Compound	Symmetry	Case	Theory	Remark	γ_surf [J m⁻²]
LiSbS(010) slab	P21/m	10.9 Å film	N12	doubtful: the cells may differ in a second way, such as a distortion that only some of them made, so their differences needn't come from the stated change	0.43